According to MACE-MPA-0 (machine-learned potential), ZrIr2Li [P4/mmm] has a min. optical phonon freq. at Γ (imag. as negative) of 85.20 cm⁻¹.
According to GGA-PBEsol, rhombohedral NaVCl6 [R-3, #148] has a min. optical phonon freq. at Γ (imag. as negative) of 50.61 cm⁻¹.
At the rVV10 level, monoclinic IBr [P21/c, #14] shows a min. optical phonon freq. at Γ (imag. as negative) of 15.64 cm⁻¹.
According to GGA-PBEsol, orthorhombic Ag2CdGeS2Se2 [Fmm2, #42] has a min. optical phonon freq. at Γ (imag. as negative) of 27.73 cm⁻¹, an orientation-averaged phonon thermal conductivity at room temperature of 0.701 W/m-K and a κ_l,avg (300 K, no isotope scattering) of 0.705 W/m-K.
According to CAM-B3LYP, monoclinic InNbO4 [P2/c, #13] (+4.5% shear strain between [100] and [010]) has a min. optical phonon freq. at Γ (imag. as negative) of 117.5 cm⁻¹.
At the HISS level, rock-salt CdS [Fm-3m] (+1% biaxial strain in the (110) plane) shows a min. optical phonon freq. at Γ (imag. as negative) of 103.0 cm⁻¹.
According to r2SCAN meta-GGA, tetragonal CsAgI2 [P4/nmm, #129] has a min. optical phonon freq. at Γ (imag. as negative) of 19.61 cm⁻¹, an average high-frequency dielectric constant of 3.689, a direction-averaged n(0) of 1.921 and a refractive index difference n_e − n_o of -0.080.
According to r2SCAN+rVV10, alpha-GeS (+1.6% uniaxial strain along [001]) has a min. optical phonon freq. at Γ (imag. as negative) of 42.30 cm⁻¹.
According to r2SCAN meta-GGA, SrZn5 [P6/mmm] has a min. optical phonon freq. at Γ (imag. as negative) of 93.73 cm⁻¹.
At the rVV10 level, monoclinic InSe [C2/m, #12] (+0.75% biaxial strain in the (100) plane) (remark: doubtful: it relaxed to a cell whose proportions differ from the given one's by over 8%) shows a min. optical phonon freq. at Γ (imag. as negative) of 51.24 cm⁻¹.
At the HISS level, cubic CuAl [Pm-3m, #221] (+2.4% biaxial strain in the (001) plane) shows a min. optical phonon freq. at Γ (imag. as negative) of 246.7 cm⁻¹.
According to HSE06 hybrid DFT, trigonal BaCoSiO6 [P312, #149] (on the lattice of BaIrSiO6) has a min. optical phonon freq. at Γ (imag. as negative) of 81.05 cm⁻¹.
At the GGA-PBEsol level, TiCu3 [Pmmn] (-3% uniaxial strain along [010], other dimensions held) shows a min. optical phonon freq. at Γ (imag. as negative) of 119.4 cm⁻¹.
At the r2SCAN meta-GGA level, hexagonal Ba3B2Ti3O12 [P-62m, #189] (+0.8% biaxial strain in the (0001) plane) shows a min. optical phonon freq. at Γ (imag. as negative) of -111.9 cm⁻¹, an average high-frequency dielectric constant of 4.565, a direction-averaged n(0) of 2.136 and a refractive index difference n_e − n_o of 0.173.
At the SevenNet-0 (machine-learned potential) level, rhombohedral Mg4PdAg2 [R-3m, #166] shows a min. optical phonon freq. at Γ (imag. as negative) of 54.58 cm⁻¹.
At the HISS level, orthorhombic Ta5Al [Cmmm, #65] shows a min. optical phonon freq. at Γ (imag. as negative) of 72.08 cm⁻¹.
At the r2SCAN meta-GGA level, hexagonal K2SeS [P63mc, #186] shows a min. optical phonon freq. at Γ (imag. as negative) of 46.26 cm⁻¹, an average high-frequency dielectric constant of 3.373 and a direction-averaged n(0) of 1.837.
According to r2SCAN meta-GGA, orthorhombic GeSi2 [Imm2, #44] has a min. optical phonon freq. at Γ (imag. as negative) of 111.4 cm⁻¹, an orientation-averaged phonon thermal conductivity at room temperature of 78.08 W/m-K and a κ_l,avg (300 K, no isotope scattering) of 87.85 W/m-K.
At the DFT-LDA level, monoclinic PdSe2 [P21/c, #14] (+2% biaxial strain in the (001) plane, other dimensions held) shows a min. optical phonon freq. at Γ (imag. as negative) of 47.51 cm⁻¹.
At the SevenNet-l3i5 (machine-learned potential) level, cubic ScPt2Pb [Fm-3m, #225] (on the lattice of ScCo2Pb) shows a min. optical phonon freq. at Γ (imag. as negative) of 98.55 cm⁻¹.
According to MACE-MPA-0 (machine-learned potential), rhombohedral ScAgSSe [R-3m, #166] has a min. optical phonon freq. at Γ (imag. as negative) of 58.19 cm⁻¹.
According to GGA-PBEsol, orthorhombic AuCd [Pnma, #62] (on the lattice of AuGa) has a min. optical phonon freq. at Γ (imag. as negative) of 46.27 cm⁻¹.
At the HSE06 hybrid DFT level, Fe2GaV [Fm-3m] shows a min. optical phonon freq. at Γ (imag. as negative) of 230.1 cm⁻¹.
According to SevenNet-l3i5 (machine-learned potential), Hf2WRu [P4/mmm] has a min. optical phonon freq. at Γ (imag. as negative) of 81.21 cm⁻¹.